Simulation summary

[PBEsol + SOC + Landauer transport] Σ19 (116)[1-10] symmetric tilt grain boundary in bcc W (remark: the same calculation in r2SCAN missed its lab check): specific resistance = 1.42 fΩ m², mean electron reflection probability = 53.6 %, Landauer conductance per area = 0.3773 ×10¹⁵ S/m²
[r²SCAN + Landauer transport] the Σ13 (431)[-111] symmetric tilt grain boundary in CsCl-type RhAl (remark: this method missed its lab check on pure metals' clean boundaries): specific resistance = 5.42 fΩ m², mean electron reflection probability = 69.5 %, Landauer conductance per area = 0.1284 ×10¹⁵ S/m²
[r²SCAN + Landauer transport] Σ9 (552)/(1̄1̄2) [11̄0] asymmetric tilt boundary in an fcc aluminum bicrystal (remark: this method missed its lab check): specific resistance = 0.413 fΩ m², mean electron reflection probability (incident from the (552) grain) = 35.8 %, mean electron reflection probability (incident from the (-1-12) grain) = 37.4 %, Landauer conductance per area = 0.8865 ×10¹⁵ S/m²
[r²SCAN + Landauer transport] the (11-22) twin boundary in WC-type MoP (remark: this method missed its lab check on pure metals' clean boundaries): specific resistance = 2.08 fΩ m², mean electron reflection probability = 59.2 %, Landauer conductance per area = 0.2845 ×10¹⁵ S/m²
[PBEsol + Landauer transport] hcp Ru(0001) electrode, then 11 atomic planes of rock-salt TaN in (111) orientation terminated by Ta, then another hcp Ru(0001) electrode, bottom-to-top order, 4:3:4 commensurate interface supercell (surface cells per layer), max. strain 0.3%, layer-to-layer twist of close-packed rows 30°, then 30° (remark: the same calculation in r2SCAN missed its lab check on sharp joins of pure metals; an idealized interface): specific resistance = 1.57 fΩ m², mean electron reflection probability = 72.2 %, Landauer conductance per area = 0.4604 ×10¹⁵ S/m²
[LAK + Landauer transport] the Σ13 (0001) twist grain boundary in hcp Ru (remark: the same calculation in r2SCAN missed its lab check): specific resistance = 0.615 fΩ m², mean electron reflection probability = 51.0 %, Landauer conductance per area = 0.8297 ×10¹⁵ S/m²
[r²SCAN + Landauer transport] the intrinsic stacking fault on (1 1 1) with displacement vector 1/6[1 1 -2] in fcc Cu (remark: this method missed its lab check): specific resistance = 0.0536 fΩ m², mean electron reflection probability = 5.65 %, Landauer conductance per area = 1.054 ×10¹⁵ S/m²
[LAK + Landauer transport] L12 Al3Sc(111) / 4 atomic planes of W2N (fcc metal with ordered N in half of its octahedral holes)(001) / L12 Al3Sc(111) junction, listed from the bottom up, matched at 3:5:3 surface cells, strained by up to 3.1%, close-packed rows parallel, the two leads twinned (remark: the same calculation in r2SCAN missed its lab check on sharp joins of pure metals; an idealized interface): specific resistance = 4.61 fΩ m², mean electron reflection probability = 71.4 %, Landauer conductance per area = 0.1548 ×10¹⁵ S/m²